Formula	Symmetry	Method	Calculated widest gap in the density of states around E_F [eV]	Calculated gap between the highest occupied and lowest unoccupied levels [eV]
Ag2AlBSe4	I-4	DFT-HSE06	2.367	2.367